Compound	Symmetry	Method	Result
InAl4NP4	R3m	PET-OMat-S (machine-learned potential)	elastic constant C44 34.48 GPa; Poisson's ratio (Hill average) 0.338; Vickers hardness (empirical estimate) 4.528 GPa; longitudinal speed of sound in a polycrystal 6.346 km/s; transverse speed of sound in a polycrystal 3.140 km/s; elastic Debye temperature 388.6 K
tetragonal CuCe2O4	I4/mmm	MACE-MPA-0 (machine-learned potential)	elastic constant C44 33.72 GPa; Poisson's ratio (Hill average) 0.326; longitudinal speed of sound in a polycrystal 5.457 km/s; transverse speed of sound in a polycrystal 2.776 km/s; elastic Debye temperature 389.7 K